Task: estimate the RPBE//rev-vdW-DF2 result for the reaction Ti(C6H6)2* → Ti(cyclo[CCHCHCHCHCH])(C6H6)* + H* on N/Ti-terminated TiN(100) (remark: this method puts whole depositions too far uphill).
Answer: Δ_rE for separately adsorbed species 0.66 eV

Q: What does r2SCAN+rVV10 give for the band of the O-H stretch of hydrogen-bonded OH bonded to Hf and two La (one mode per cell) at the reacting site before the step O-HfCl3* + H2O → O-HfCl2(OH)* + HCl (earlier: HfCl4 binds at O-H and loses Cl as HCl) on hydroxylated hexagonal La2O3(0001) at a coverage of 10.0 OH per nm² (1.2 nm² cell) (remark: such values missed their lab check in r2SCAN+rVV10; one of several forms of this termination)?
A: The harmonic frequency is 3609 1/cm and the harmonic wavenumber after deuteration (H → D) is 2627 1/cm.

Task: estimate the DFT (r2SCAN) result for the recoil ejection of H from the surface of pristine Si(100) in the p(2×2) buckled-dimer reconstruction after an uptake of 0.8 HCl nm⁻² (kick along the outward normal to the H atom, which has 1 H-Si bond to the surface and lies 0.49 Å below the highest atom, 1.18 nm² cell at 0 K).
Answer: pre-kick H-Si surface-attachment bond length 1.49 Å and q_Bader of the kicked H (before the kick) -0.60 e

Q: What does rev-vdW-DF2 give for a single antimony adatom on a bare GaAs(110) surface (remark: not checked against measurements)?
A: The adsorption energy referenced to the isolated gas-phase atom (negative if bound) is -2.100 eV.